Computed values

When LaB6 (Pm-3m) is measured, the Debye temperature is 438 K (calorimetric). With SevenNet-l3i5 (machine-learned potential), we obtain for LaB6 (Pm-3m) a longitudinal speed of sound in a polycrystal of 7.836 km/s, a transverse speed of sound in a polycrystal of 4.237 km/s and an elastic Debye temperature of 648.1 K. With DD-RSH-CAM, we obtain for ordered Cs0.5K0.5IO3 (Pm, no. 6) (biaxially strained by +1.5% in the (001) plane) a calculated smallest direct gap of 5.984 eV. With PBEsol, we obtain for ordered In0.5Ga0.5As (R-3m, no. 166) (biaxially strained by +0.75% in the (11-20) plane) a volume of 20.7 Å³/atom. With HSE06, we obtain for SrPdSn3 (I4mm, no. 107) an elastic constant C33 of 86.83 GPa, an elastic constant C44 of 24.69 GPa, a Poisson's ratio (Hill average) of 0.338, a longitudinal speed of sound in a polycrystal of 3.669 km/s, a transverse speed of sound in a polycrystal of 1.817 km/s and an elastic Debye temperature of 204.3 K. Calculations on La2GaO2 (I4/mmm) with r2SCAN yield a formation energy of -2.53 eV/atom. Calculations on Co4PtPd2Ni3 (P4mm, no. 99) (P = 15 GPa) with PBEsol yield a lattice constant a of 2.539 Å, a lattice constant c of 17.39 Å, a density of 12.14 g/cm³, a mean distance to the nearest neighbour of 2.438 Å, a shortest distance from Pt to its first shell of neighbours of 2.539 Å and a longest distance from Pt to its first shell of neighbours of 2.764 Å. Calculations on MgCdZn2O4 (Pm) with HSE06@PBE yield a calculated band gap of 2.42 eV. With HSE06+D3(BJ), we obtain for TaNb2MoS8 (Pmm2, no. 25) (uniaxially strained by +1% along [100]) a calculated band gap of 0.00 eV.